Simulation summary

RPBE on rescaled r2SCAN geometries predicts that interstitial Br in RuAl (space group Pm-3m) (under 1 bar each of HBr and H2, if no compound forms) (remark: not checked against measurements; the small cell strains the interstitial, raising its energy) has a log10 of the solubility in Br atoms per host atom (100 °C) of -106.6, a log10 of the solubility in Br atoms per host atom (400 °C) of -61.6 and a log10 of the solubility in Br atoms per host atom (800 °C) of -40.6. PBEsol on rescaled r2SCAN geometries gives interstitial Br in WN (space group Pm-3m) (Br takes a site of N and pushes that atom out, under 1 bar each of HBr and H2, if no compound forms) (remark: not checked against measurements; the lowest interstitial has a host atom off its site, which may take a high barrier to reach; in the undisturbed crystal it would dissolve less, bind to vacancies much more strongly and perhaps move faster; the small cell strains the interstitial, raising its energy) a log10 of the solubility in Br atoms per host atom (100 °C) of -77.7, a log10 of the solubility in Br atoms per host atom (400 °C) of -45.1 and a log10 of the solubility in Br atoms per host atom (800 °C) of -29.9.